At the PET-OMat-S (machine-learned potential) level, Sc2CuGa8 (P4/mmm) shows a Voigt–Reuss–Hill shear modulus of 30.72 GPa, a Young's modulus E in the Hill approximation of 80.66 GPa, a stiffness matrix element C11 of 114.5 GPa, a stiffness matrix element C12 of 38.91 GPa, a stiffness matrix element C13 of 55.33 GPa and a stiffness matrix element C33 of 120.4 GPa.